Calculated properties

Mg2HgZnS4 (space group Cm), +3% biaxial strain in the (010) plane by DFT-r2SCAN → 50th-percentile optical transition energy 6.405 eV, energy relative to the unstrained structure 13.32 meV per atom, mean in-plane stress (negative in compression) 3.195 GPa
antimony oxybromide (space group P4/nmm) by DFT (LDA) → 50th-percentile optical transition energy 4.864 eV
RbAgSiCl6 (space group P312) by DFT-r2SCAN → 50th-percentile optical transition energy 9.936 eV
MgPb3Se2Te2 (space group Cmmm) by DFT-PBEsol → 50th-percentile optical transition energy 2.493 eV
PtN2O2 (space group R-3m), +2.4% uniaxial strain along [1-100], other dimensions held by rev-vdW-DF2 → 50th-percentile optical transition energy 4.381 eV, energy relative to the unstrained structure 4.208 meV per atom, uniaxial stress (tension positive) 4.550 GPa
Cu3AgZn2Si2Te8 (space group C2), -0.5% biaxial strain in the (010) plane by DFT-PBEsol → 50th-percentile optical transition energy 3.068 eV, energy relative to the unstrained structure 0.293 meV per atom, mean in-plane stress (negative in compression) -0.326 GPa
Pb2AlTaO6 (space group P4/mmm), on the lattice of Pb2FeTaO6 by DFT-PBEsol → 50th-percentile optical transition energy 5.756 eV
Sr2Ca2AsBiO (space group I4mm), +3% biaxial strain in the (110) plane by HLE17 → 50th-percentile optical transition energy 3.865 eV
Ga3Al2P4Sb (space group R3m), -0.75% biaxial strain in the (11-20) plane by DFT-r2SCAN → 50th-percentile optical transition energy 4.710 eV, energy relative to the unstrained structure 1.424 meV per atom, mean in-plane stress (negative in compression) -1.315 GPa
CrSi2 (space group Fddd), +1.12% shear strain between [010] and [100] by mBJ → 50th-percentile optical transition energy 2.474 eV
SrCaTe4 (space group P4/nbm) by G0W0+BSE → 50th-percentile optical transition energy 4.314 eV
zircon-type ScVO4 (space group I41/amd), -3.6% uniaxial strain along [001], other dimensions held by DFT-PBEsol → 50th-percentile optical transition energy 6.496 eV, energy relative to the unstrained structure 16.93 meV per atom, uniaxial stress (tension positive) -13.10 GPa
chalcopyrite copper aluminum disulfide, -2% biaxial strain in the (110) plane by DFT-r2SCAN → 50th-percentile optical transition energy 6.880 eV, energy relative to the unstrained structure 7.782 meV per atom, mean in-plane stress (negative in compression) -3.337 GPa
SrPbPBr (space group Pmm2) by rMGGAC → 50th-percentile optical transition energy 4.800 eV
magnesium pyroarsenate (space group C2/m), on the lattice of Mg2Ta2O7 by SOGGA → 50th-percentile optical transition energy 9.051 eV
Zn8S5Se2Te (space group P3m1), +1.5% biaxial strain in the (0001) plane by DFT-r2SCAN → 50th-percentile optical transition energy 6.102 eV, energy relative to the unstrained structure 3.919 meV per atom, mean in-plane stress (negative in compression) 2.038 GPa
Mg2PbZnTe4 (space group Pm), +1.5% uniaxial strain along [100], other dimensions held by DFT-PBEsol → 50th-percentile optical transition energy 3.729 eV, energy relative to the unstrained structure 0.869 meV per atom, uniaxial stress (tension positive) 0.594 GPa
Ge3Si3C2 (space group Pmm2), -3.6% uniaxial strain along [001] by SCAN → 50th-percentile optical transition energy 4.572 eV
IrSbTe (space group Pmn2_1) by DFT-r2SCAN → 50th-percentile optical transition energy 3.357 eV
BeCu2GeS4 (space group I-4) by DFT-PBEsol → 50th-percentile optical transition energy 4.492 eV
Ruddlesden-Popper barium orthostannate, +1% uniaxial strain along [110] by DFT-r2SCAN → 50th-percentile optical transition energy 8.960 eV, energy relative to the unstrained structure 0.680 meV per atom, uniaxial stress (tension positive) 1.576 GPa
lutetia (space group Cmcm), -3% biaxial strain in the (010) plane by DFT-r2SCAN → 50th-percentile optical transition energy 9.696 eV, energy relative to the unstrained structure 26.88 meV per atom, mean in-plane stress (negative in compression) -11.13 GPa
krypton (space group Fm-3m), at 2 GPa by rVV10 → 50th-percentile optical transition energy 12.04 eV
CuNbO3 (space group P21/c), +2% biaxial strain in the (001) plane by DFT-r2SCAN → 50th-percentile optical transition energy 3.305 eV, energy relative to the unstrained structure 5.699 meV per atom, mean in-plane stress (negative in compression) 4.160 GPa
AuBi2S3F (space group P2_1/m) by DFT-r2SCAN → 50th-percentile optical transition energy 2.727 eV
CuCNTe (space group P63mc) by LAK → 50th-percentile optical transition energy 4.835 eV
LaSeO (space group Cmce) by evGW0@PBEsol → 50th-percentile optical transition energy 8.236 eV
BaSb2Nb2O9 (space group I4/mmm) by rev-vdW-DF2 → 50th-percentile optical transition energy 5.357 eV
Sc2Ge2O5 (space group P-3m1) by SG4 → 50th-percentile optical transition energy 4.524 eV
Mg2SnSiAs4 (space group I-4), -2% biaxial strain in the (100) plane by mTASK → 50th-percentile optical transition energy 5.498 eV
In4AlP4Sb (space group Imm2), +3% biaxial strain in the (001) plane by DFT-r2SCAN → 50th-percentile optical transition energy 4.125 eV, energy relative to the unstrained structure 12.80 meV per atom, mean in-plane stress (negative in compression) 2.542 GPa
MgCdGe2P3As (space group P1) by DFT-PBEsol → 50th-percentile optical transition energy 3.573 eV